| Compound | Symmetry | Method | Result |
|---|---|---|---|
| tau-boride Hf₂Co₂₁B₆ | - | DFT-r2SCAN | D_calc 9.45 g/cm3; E_compound − E_competing phases 44 meV atom⁻¹; atomisation energy per atom 5.36 eV/atom; electronic DOS g(E_F) 0.95 per eV per atom |
| triclinic Cd₂TaF₆ | P1̄, No. 2 | r²SCAN+rVV10 | D_calc 5.68 g/cm3; E_compound − E_competing phases 65 meV atom⁻¹; atomisation energy per atom 4.51 eV/atom |
| rhombohedral CaTb₆PtI₁₂ | R3̄, No. 148 | r²SCAN+rVV10 | D_calc 6.06 g/cm3; E_compound − E_competing phases -11 meV atom⁻¹ |
| CuAsTe | Pnma | DFT-r2SCAN | D_calc 5.96 g/cm3; E_compound − E_competing phases -7 meV atom⁻¹; atomisation energy per atom 3.08 eV/atom; electronic DOS g(E_F) 0.18 per eV per atom |